Computed values

Formula & Case & Theory & Remark & Length of the shortest adsorbate-to-surface P-Ru bond [Å] & Largest change in P–H bond distance upon adsorption [Å] \\
\hline
adsorbed PH$_{3}$ on clean RuO$_{2}$(110) & coverage 0.85 × 10¹⁴ cm⁻², molecular state & r2SCAN+rVV10 & the slab's magnetism is unchecked; the slab's magnetism is probably much exaggerated; at best metastable, as a reacted form is lower in r2SCAN+rVV10 & 2.37 & -0.011 \\